First-principles data

* Zn<sub>2</sub>SnO<sub>4</sub> (P4<sub>1</sub>22, #91), fluorine interstitial defect: r²SCAN (remark: the guest may have taken a host atom's site) shortest F–Sn bond length, q = +2 2.14 Å, shortest F–Zn bond length, q = +1 2.12 Å